Simulation summary

Within DFT-r2SCAN, a Zn atom (neighbours O at 1.90, 1.94 and 1.98 Å; nearest metal In at 2.93 Å; 2.08 Å from the defect) at an O vacancy (charge +1; the missing O was bonded to 1 Ga and 3 Zn; nearest metals Ga at 1.9 Å, Zn at 2.1 Å, Zn at 2.8 Å, Zn at 3.1 Å and Ga at 3.3 Å) in InGaZnO4 (amorphous, quench rate = 3 K/ps) (remark: a learned potential made the glass; it may ionize in a larger cell; this form is never the stable one in HSE06) is found to have a s-orbital spin population in the atom's PAW sphere of 0.009 electrons, an atomic p spin population (PAW sphere) of 0.010 electrons and a d-projected spin population within the atomic PAW sphere of 0.008 electrons.
The reaction O-H* + PO(OMe)3 → O-PO(OMe)2* + MeOH (first ligand exchange) on α-cristobalite SiO2(101) surface with a single-silanol density of 4.9 nm⁻² (slab model with a 1.63 nm² lateral cell) was studied in ωB97M-V//r2SCAN+rVV10 with a CCSD(T) cluster correction (remark: r2SCAN+rVV10 missed its lab check on barriers), where its activation energy with respect to the adsorbed reactant equals 2.08 eV, its TS energy vs. separated reactants equals 0.89 eV and its reverse reaction barrier relative to the adsorbed product state equals 2.00 eV.